{"formula": "A15 IrV3", "case": "+3% uniaxial strain along [001]", "xc": "GGA-PBEsol", "near-Fermi-level density of states (DOS, window half-width ≈ 0.2 eV) [states/eV per atom]": 0.681, "strain energy per atom [meV/atom]": 14.53, "uniaxial tensile stress (negative in compression) [GPa]": 11.40}
{"formula": "GaNi4Y", "sg": "Cmmm", "xc": "GGA-PBEsol", "near-Fermi-level density of states (DOS, window half-width ≈ 0.2 eV) [states/eV per atom]": 0.567, "G_VRH [GPa]": 73.10, "modulus of elasticity (Hill average) [GPa]": 190.1, "ν_VRH": 0.300, "longitudinal wave speed cL in a polycrystal [km s⁻¹]": 5.649, "polycrystalline transverse sound velocity [km s⁻¹]": 3.020}
{"formula": "Al2ZnNiCa", "sg": "I4mm", "xc": "HISS", "near-Fermi-level density of states (DOS, window half-width ≈ 0.2 eV) [states/eV per atom]": 0.416}
{"formula": "HfTa2SiC4", "sg": "P3m1", "xc": "OFR2", "near-Fermi-level density of states (DOS, window half-width ≈ 0.2 eV) [states/eV per atom]": 0.346}